DFT results

Formula & Symmetry & Case & expt. & Theory & Result \\
\hline
Na$_{2}$MnZnSb$_{2}$ & P$\bar{4}$m2, no. 115 & point defect $\mathrm{Va_{Zn}}^{×}$, supercell size: 24 atoms & - & PBE & average outward displacement of the defect's nearest neighbors -0.056 Å; maximum host-atom displacement 0.264 Å \\
W$_{2}$MoTaN$_{4}$ & P3m1, no. 156 & (11$\bar{2}$0) face, 5.8 Å thick film & - & PBEsol & work function 4.29 eV \\
AuHO$_{2}$ & Pmn2$_{1}$, no. 31 & 2D slab, 5 layers thick & - & rVV10 & vertical height h between the lowest and highest atoms 14.67 Å; mean interlayer distance 3.363 Å \\
InS & P6$_{3}$/mmc, no. 194 & 2D slab, 3 layers thick & bulk InS (orthorhombic, Pnnm): band gap = 1.9 eV & LDA & theoretical VBM–CBM gap 1.02 eV \\